rhombohedral ruthenium scandium aluminum oxide RuScAl2O6 [R3]
functional: HSEsol
largest atomic spin magnetic moment: 0.641 Bohr magnetons